monoclinic Ba2TbWO6 (space group C2/m) was studied in r²SCAN+U, where its splitting between the top valence band and the next same-spin band equals 2.32 eV. triclinic Co2(SO4)3 (space group P-1) was studied in r²SCAN+U, where its splitting between the top valence band and the next same-spin band equals 0.01 eV. tetragonal Rb2FeCrF6 (space group I4/mmm) was studied in r²SCAN+U, where its splitting between the top valence band and the next same-spin band equals 0.70 eV. LaCrF6 (space group Fm-3m) was studied in r²SCAN+U, where its splitting between the top valence band and the next same-spin band equals 0.00 eV. Within r²SCAN+U, orthorhombic Y3MnO6 (space group Cmc2_1) is found to have a splitting between the top valence band and the next same-spin band of 0.33 eV. MgNb4VO12 (space group P1) was studied in r²SCAN+U, where its splitting between the top valence band and the next same-spin band equals 0.10 eV. rhombohedral Cs2RbAmF6 (space group R-3m) was studied in r2SCAN, where its splitting between the top valence band and the next same-spin band equals 0.00 eV. monoclinic K2Na2Gd4Nb2O13 (space group C2/c) was studied in r2SCAN, where its splitting between the top valence band and the next same-spin band equals 0.00 eV. monoclinic Mg3FeSi2O8 (space group P2_1/c) was studied in r²SCAN+U, where its splitting between the top valence band and the next same-spin band equals 0.00 eV and its depth of the opposite-spin valence-band top below the VBM equals 0.76 eV. RbBiMnI6 (space group P312) was studied in r²SCAN+U+rVV10, where its splitting between the top valence band and the next same-spin band equals 0.00 eV. Within r²SCAN+U+rVV10, cubic Rb2NaCrCl6 (space group Fm-3m) is found to have a splitting between the top valence band and the next same-spin band of 0.00 eV. Sc2V3O8 (space group P-1) was studied in r²SCAN+U, where its splitting between the top valence band and the next same-spin band equals 0.08 eV. Within r²SCAN+U+rVV10, triclinic CsTlCo2Cl8 (space group P-1) is found to have a splitting between the top valence band and the next same-spin band of 0.01 eV. K2VI5 (space group C2) was studied in r²SCAN+U+rVV10, where its splitting between the top valence band and the next same-spin band equals 0.00 eV. Within r2SCAN, monoclinic InOsO4 (space group P2_1/c) is found to have a splitting between the top valence band and the next same-spin band of 0.13 eV. Within r²SCAN+U, Mg3Fe2O5 (space group P-1) is found to have a splitting between the top valence band and the next same-spin band of 0.33 eV. Within r²SCAN+U, monoclinic Ba2LaCo2TaO8 (space group P2/m) is found to have a splitting between the top valence band and the next same-spin band of 0.03 eV. Within r²SCAN+U, YbCrO3 (space group Pnma) is found to have a splitting between the top valence band and the next same-spin band of 0.00 eV. trigonal CdPdNpO6 (space group P-31c) was studied in r2SCAN, where its splitting between the top valence band and the next same-spin band equals 0.00 eV. Within r²SCAN+rVV10, Sr2CeNpP4 (space group P2/m) is found to have a splitting between the top valence band and the next same-spin band of 0.01 eV. Within r²SCAN+U, FeAsO2Cl (space group P21/m) is found to have a splitting between the top valence band and the next same-spin band of 0.36 eV. cubic Rb2LiEuBr6 (space group Fm-3m) was studied in r²SCAN+rVV10, where its splitting between the top valence band and the next same-spin band equals 0.00 eV. Within r²SCAN+rVV10, triclinic RbTcHCl6 (space group P1) is found to have a splitting between the top valence band and the next same-spin band of 0.13 eV. tetragonal Cd4MnSe5 (space group I-4) was studied in r²SCAN+rVV10, where its splitting between the top valence band and the next same-spin band equals 0.00 eV.